Computed values

When marokite (CaMn₂O₄) is calculated with r²SCAN+U, the Ca root mean square displacement (1D RMSD) at 0 K is 0.045 angstrom, the Mn root mean square displacement (1D RMSD) at 0 K is 0.040 angstrom and the O root mean square displacement (1D RMSD) at 0 K is 0.055 angstrom.